DFT results

| Formula | Space group | Functional | Net magnetic moment [μB per atom] |
|---|---|---|---|
| BaNi<sub>2</sub>F<sub>6</sub> | P-31m | r2SCAN+rVV10 | 0.4 |
| Pb<sub>2</sub>BeO<sub>3</sub> | R32 | r2SCAN+rVV10 | 0.0 |